3R-MoTe<sub>2</sub>, biaxially strained by +3% in the (0001) plane; PBEsol on HSE06 bands with spin–orbit coupling (remark: doubtful); 300 K electron mobility averaged over x, y and z 124.5 cm² V⁻¹ s⁻¹; mean mobility of electrons parallel to the strained plane at T = 300 K 186.5 cm² V⁻¹ s⁻¹; electron mobility perpendicular to the strained plane at 300 K 0.458 cm² V⁻¹ s⁻¹; direction-averaged hole drift mobility at 300 K 70.52 cm² V⁻¹ s⁻¹; average hole drift mobility in the plane of strain at 300 K 97.05 cm² V⁻¹ s⁻¹; mobility of holes along the normal to the strained plane at T = 300 K 17.46 cm² V⁻¹ s⁻¹
BiBa<sub>4</sub>As<sub>3</sub>O<sub>10</sub> (P1, no. 1); PBEsol; static dielectric constant ε<sub>0</sub> 18.2
Mg2CdN2 (I4/mmm), on the lattice of Mg2ZnN2; PET-OMat-S (machine-learned potential); softest optical mode frequency at q = 0 (negative if unstable) 94.39 1/cm
Ga<sub>2</sub>Al<sub>2</sub>Ti<sub>2</sub>Lu (Imm2, no. 44); PBEsol; electronic density of states near the Fermi level (within about 0.4 eV) 0.839 states/eV per atom; Hill shear modulus 68.67 GPa; VRH-averaged elastic modulus E 169.2 GPa; frequency of the highest optical mode at Γ in the computed cell 383.9 1/cm; mixing enthalpy with respect to I4/mmm LuTi<sub>2</sub>Ga<sub>4</sub> and I4/mmm LuTi<sub>2</sub>Al<sub>4</sub> -2.063 meV atom⁻¹; Poisson's ratio from the Hill-averaged bulk and shear moduli 0.232
InIr<sub>3</sub> (Pm-3m, no. 221); optB86b-vdW; average volume per atom 15.6 Å3/atom
GaRh<sub>2</sub>CaSi (I4mm, no. 107); OFR2; average volume per atom 17.1 Å3/atom
Sn<sub>2</sub>ZnPb<sub>3</sub>Te<sub>6</sub> (Amm2, no. 38), at the lattice parameters of Pb<sub>3</sub>CdSn<sub>2</sub>Te<sub>6</sub>; r2SCAN (remark: without LO-TO splitting); top zone-centre optical mode 162 1/cm
Cd2Zn5Te7 (R3m); Stillinger-Weber (force field) (remark: without LO-TO splitting); top zone-centre optical mode 273 1/cm